Computed values

ordered Hf0.5Zr0.5O2 in P21/c, No. 14 by SCAN -> V/N 13 Å^3/atom
Ga4TiO8 in C2/m, No. 12, neutral O vacancy by HSE -> total magnetic moment difference (cell with one vacancy minus perfect cell) 0.00 Bohr magnetons